Calculated properties

We ran r2SCAN + transition-state theory with r2SCAN vibrations on LaSi2 [I41/amd] (stoichiometric crystal) (remark: this method missed its lab check on diffusion in compounds; leaves out a mechanism that could be faster; a lower path may exist) and found that its activation energy for net-transport (non-tracer) diffusion of La in the basal plane at 300 °C is 3.35 eV, its lg(D_⊥c/(cm²/s)) of La, net-transport non-tracer diffusivity, T = 100 °C is -46.4, its lg(D_⊥c/(cm²/s)) of La, net-transport non-tracer diffusivity, T = 300 °C is -30.6, its lg(D_⊥c/(cm²/s)) of La, net-transport non-tracer diffusivity, T = 400 °C is -26.2, its frequency factor D_0 for net lanthanum transport perpendicular to the c axis (not tracer diffusion) is 0.07 cm²/s and its activation volume for La diffusion perpendicular to the c axis, net transport rather than tracer is 1.87 atomic volumes.